We ran r²SCAN+rVV10 on Ga adatom on a free-standing 1H-WS₂ monolayer containing a single top-layer S vacancy (transition state for permeation through the layer) and found that its height above the sheet's mid-plane is -0.64 Å, its Bader charge of Ga is 0.41 e, its Hirshfeld moment of Ga is 0.02 μB, its net spin moment is 1 μB, its shortest Ga-S distance is 2.14 Å and its shortest Ga-W distance is 2.32 Å.

When single Cd atom on freestanding monolayer h-BN with one N vacancy (transition state for permeation through the layer) is calculated with r²SCAN+rVV10, the height above the sheet's mid-plane is -0.47 Å, the Bader charge of Cd is 0.49 e, the Hirshfeld moment of Cd is 0.14 μB, the net spin moment is 1 μB, the shortest Cd-N distance is 2.04 Å and the shortest Cd-B distance is 2.10 Å.

We ran rev-vdW-DF2 on Ru adatom on a free-standing 1H-NbS₂ monolayer containing a single top-layer S vacancy (at its adsorption site for approach from above) (remark: the same calculation in r2SCAN+rVV10 missed its lab check) and found that its height above the sheet's mid-plane is 1.65 Å.

We ran r²SCAN+rVV10 on isolated Co atom on free-standing monolayer h-BN with a 55-77 Stone-Wales defect (transition state for permeation through the layer) (remark: the atom heals the defect) and found that its height above the sheet's mid-plane is -2.25 Å, its Bader charge of Co is 0.23 e, its Hirshfeld moment of Co is 2.94 μB, its net spin moment is 3 μB, its shortest Co-N distance is 1.91 Å and its deformation energy of the sheet is 0.63 eV.